| formula | system | method | remark | ²⁹Si isotropic hyperfine coupling constant [MHz] | anisotropic part b of the silicon-29 hyperfine interaction (where A∥ = a + 2b) [MHz] |
|---|---|---|---|---|---|
| Si-I | Ir at a substitutional site (Ir_{Si}), charge 0, spin 1/2, about C3v symmetry, nucleus: Si with 1 Ir at 2.31 Å and 3 Si at 2.35 to 2.39 Å, 2.31 Å from the atom with the most spin, mean of 3 alike | DD-PBE0 on HSE06 geometries | rough, as it's sensitive to the k-mesh; the isotropic part lacks core polarization | -1.80 | -2.70 |